Simulation summary

| Crystal | Space group | System | Theory | Result |
|---|---|---|---|---|
| R-Nb2O5 | - | - | r2SCAN | vibrational entropy (50 K) 6.3 J/(mol K) |
| Fe2O4Si | R-3 | calculated at 600 K | r2SCAN+U | lattice thermal conductivity (a) 4.9 W/(m K); lattice thermal conductivity (b) 4.9 W/(m K); lattice thermal conductivity (c) 5.0 W/(m K) |